compound	space group	case	theory	density of states within about 0.2 eV of the Fermi level [states/eV per atom]	energy relative to the unstrained cell [meV/atom]	uniaxial stress, positive in tension [GPa]
Si4TaTi3	Pmmm	under uniaxial strain of +1% in the [001] direction	DFT (PBEsol)	0.559	0.482	1.464